PBEsol predicts that ordered Mg0.5Zn0.25Cd0.25Te in Pm has a formation energy of -0.59 eV/atom.